Calculated properties

* LiAg [P4/mmm]: DFT-PBEsol bulk elastic modulus 50 GPa
* rock-salt YS, at 0.5 GPa: DFT (r2SCAN) calculated band gap E_g 0.0 eV; vs expt.: YS (Fm-3m) at ambient pressure: band gap = 0 eV (a metal, no gap)
* pyrite-type AuSb2, at 8 GPa: DFT-PBEsol Poisson's ratio from the Hill-averaged bulk and shear moduli 0.377, longitudinal sound velocity v_l (polycrystalline) 4.021 km/s, v_t (polycrystal) 1.784 km/s, Debye temperature Θ_D from the average sound velocity 211.1 K; vs expt.: AuSb2 (Pa-3) at ambient pressure: Debye temperature = 152 K (from 197Au recoil-free fraction, Mössbauer recoil-free fraction)
* BAl2P2As [I-4m2]: mBJ directionally averaged hole effective mass (harmonic mean) 0.350 mₑ